Calculations on the (100) surface of Cu2Sb in P4/nmm (4.0 Å film) with revPBE (remark: doubtful: it includes the strain energy of another functional's geometry) yield a surface energy of 0.5 J/m². With HSE06@PBE, we obtain for a (001)-oriented GaCsS2-mC16 surface in C2/c (8.3 Å thick layer) an ionization energy of 6.1 eV. Calculations on W substituting for Mo in Sr2ZnMoO6 in I4/m (1 in 4) with r2SCAN yield a lattice constant a of 5.566 Å, a lattice constant c of 8.022 Å, a mean distance from the doped site to its 6 nearest neighbours of 1.917 Å and a change in volume per atom of 0.153 %. With PBEsol, we obtain for Ga substituting for Si (site 1 of 2) in SnGe3Si2N8 in Pm (1 in 4) a lattice constant a of 7.976 Å, a lattice constant b of 3.094 Å, a lattice constant c of 8.112 Å, a mean distance from the doped site to its 4 nearest neighbours of 1.921 Å and a change in volume per atom of 2.645 %. Calculations on a (11-20)-oriented Zr4C3N surface in R-3m (5.0 Å thick layer) with PBE yield a surface energy of 3.2 J/m². With PBE, we obtain for a (001) slab of naquite (FeSi) (8.8 Å thick layer) a work function of 4.5 eV. Calculations on the (11-20) surface of Ga5P2As2Sb in R3m (6.1 Å film) with PBE yield an ionization energy of 5.1 eV. With PBEsol, we obtain for a neutral missing Ge atom in a sheet of GeSb2Te4 (28-atom host supercell, chemical potentials taken from the elemental phases) a formation energy of 1.5 eV. With PW91, we obtain for Ag substituting for Pt (next to 2 Li and 10 Pt) in LiPt7 in Fm-3m (1 in 28) a density of states within about 0.4 eV of the Fermi level of 1.007 states/eV per atom. Calculations on the (110) surface of GeSiO4 in I41md (8.6 Å film) with PBEsol yield a mean distance to the nearest neighbour of 1.768 Å, a distance between the film's outermost nuclei of 8.365 Å and a shortest distance between two atoms of 1.704 Å. Calculations on a (10-10)-oriented wurtzite SiC surface (slab thickness 13.4 Å, H-passivated) with PBE yield a distance between the film's outermost nuclei other than H of 11.55 Å and a shortest distance between two atoms other than H of 1.881 Å. Calculations on ZnSnAsP in Cc with r2SCAN yield a density of 5.038 g/cm³, a mean distance to the nearest neighbour of 2.437 Å, a lattice constant a of 8.141 Å, a lattice constant b of 8.143 Å, a lattice constant c of 7.059 Å and a β of the conventional cell of 125.2 °. With PBEsol, we obtain for W6Ti in Fmmm a density of states within about 0.4 eV of the Fermi level of 0.604 states/eV per atom. With PBE, we obtain for a (110)-oriented L10 PtFe surface in P4/mmm (11.4 Å thick layer) a magnetic moment of 1.7 μB per atom. With rev-vdW-DF2, we obtain for Hf3SeS5 in P31m a bulk modulus of 42 GPa. Calculations on Te substituting for Sb (next to 3 Al and 1 In) in InGaAl2Sb4 in Cm (25% Te) with r2SCAN yield a lattice constant a of 14.83 Å, a lattice constant b of 4.498 Å, a lattice constant c of 7.706 Å, a mean distance from the doped site to its 4 nearest neighbours of 2.837 Å and a change in volume per atom of 3.259 %. With r2SCAN, we obtain for C incorporated on the N sublattice (site 4 of 4) in Mg2GeSiN4 in Pc (substituted fraction x = 1/16) a lattice constant a of 5.127 Å, a lattice constant b of 6.551 Å, a lattice constant c of 5.370 Å, a mean distance from the doped site to its 4 nearest neighbours of 1.998 Å and a change in volume per atom of 1.199 %. With PBEsol, we obtain for a neutral missing Al atom (next to 8 Al, 2 Nb and 2 Ti) in Al6NbTi in C2/m (24-atom host supercell, chemical potentials taken from the elemental phases) a formation energy of 2.5 eV. With PBEsol, we obtain for a (110)-oriented FeCo surface in Pm-3m (11.9 Å thick layer) a magnetic moment of 2.2 μB per atom. With PBEsol+D3(BJ), we obtain for a neutral H interstitial defect in GaTlPAs in R3m (28-atom host supercell, chemical potentials taken from the elemental phases) (remark: doubtful: it includes the strain energy of another functional's geometry) a formation energy of 1.0 eV. Calculations on Ge2AsP in Cm with PET-OMAD-S+D3(BJ) (machine-learned potential) (remark: without LO-TO splitting) yield a highest zone-center phonon of 343 cm⁻¹. With PBE, we obtain for a (010)-oriented Tl3AsSe2S surface in Cm (9.6 Å thick layer) an electron affinity of 3.3 eV. Calculations on a neutral C interstitial defect in MoWN2 in P3m1 (36 atoms/cell) with LDA yield a largest shift of a host atom of 1.102 Å. With PBE, we obtain for a (101)-oriented C16 NiZr2 surface in I4/mcm (8.2 Å thick layer) a surface energy of 1.8 J/m². Calculations on the (010) surface of La2PtAuAl6 in Cm (8.7 Å film) with PBEsol yield a surface energy of 1.4 J/m². Calculations on Al3TiNiCoRh2 in Amm2 with LDA (remark: doubtful: it includes the strain energy of another functional's geometry) yield an energy of mixing from Rh2CoNiAl4 and Rh2CoNiTi4 in the P4/mmm structure of -30.40 meV/atom. Calculations on a sheet of FeCoSeTe in Pmm2 (3 layers) with LDA (remark: doubtful) yield a work function of 4.1 eV. Calculations on neutral Sb on the S site (site 1 of 3) in Sb2STe2 in P1 (30-atom host supercell, chemical potentials taken from the elemental phases) with PBE+D3(BJ) (remark: doubtful) yield a formation energy of 0.7 eV. Calculations on Cd incorporated on the In sublattice (4-fold site) in In2NAs in P3m1 (doped with 12.5% cadmium) with PBE yield a lattice constant a of 3.858 Å, a lattice constant c of 6.794 Å, a mean distance from the doped site to its nearest neighbour of 2.189 Å and a change in volume per atom of -1.641 %. Calculations on the (010) surface of TiPtSi in Pnma (9.4 Å film) with PET-OMat-S (machine-learned potential) yield a surface energy of 2.1 J/m². With HSE06@PBE, we obtain for ZnNa2SiO4 in Pc a theoretical band gap of 5.1 eV. With HSE06, we obtain for a sheet of WMoSe3S (remark: doubtful) an ionization energy of 5.6 eV.